Within r2SCAN+rVV10, the etch step *IrCl3 + *Cl → IrCl4(g) (the Ir is an adatom, and takes Cl from the terrace) on Ir(111) with 5.9×10¹⁴ Cl/cm² on its terrace (1.02 nm² surface cell) is found to have an Ir-Cl separation at the saddle point (bond formed in the reaction) of 2.66 Å and a lower bound for the TS imaginary mode (magnitude) of 99 cm-1. Within r2SCAN molecular dynamics, one impact of a neutral 6.8 eV Xe atom on pristine Pt(111) (angle to normal: 45°, impact parameters: 1.61 Å and 1.20 Å (two top-layer Pt atoms), slab temperature: 0 K) (remark: not checked against measurements; one trajectory, not a mean) is found to have a number of substrate bonds left broken of 0.00.